{"compound": "bare Cu(111)", "system": "reaction Ru(tmm)(CO)3 → Ru(tmm)(CO)2* + CO* (Ru(tmm)(CO)3 = tricarbonyl(trimethylenemethane)ruthenium) at a full inhibitor layer of pyridine (bound by pyridine → C5H4N* + ½ H2; 4.7 per nm²), less one molecule per cell,, 1.48 nm² cell", "method": "r2SCAN+rVV10", "remark": "an unconfirmed saddle; the inhibitors move aside, over an unknown barrier", "transition-state Ru–C distance (reacting atoms) [Å]": 2.45, "transition-state C–Cu distance (reacting atoms) [Å]": 1.88}
{"compound": "clean Ru(0001)", "system": "reaction Ru(tmm)(CO)3 → Ru(tmm)(CO)2* + CO* (Ru(tmm)(CO)3 = tricarbonyl(trimethylenemethane)ruthenium) at a full inhibitor layer of trimethylamine (bound by NMe3 → C3H8N* + ½ H2; 3.2 per nm²), 1.57 nm² supercell", "method": "r2SCAN+rVV10", "remark": "other bonds change too; the inhibitors move aside, over an unknown barrier", "shorter of the two Ru-C distances involved in the reaction at the transition state [Å]": 1.95, "reacting Ru-C distance at the transition state (longer of two) [Å]": 2.47, "reacting Ru···Ru separation at the saddle point [Å]": 2.95}